Simulation summary

## alpha-quartz germanium oxide [No. 152], N-Hf pair (N_O–Hf_Ge), spin-1 center in the +1 charge state, symmetry close to C1
r²SCAN on HSE06 geometries results
remark: such values missed their lab check; not corrected for spin contamination; values under 150 MHz may be the supercell's
axial ZFS DSS from the spin-spin interaction alone: 53519 MHz
absolute value of the rhombic ZFS parameter E (spin-spin part): 10 MHz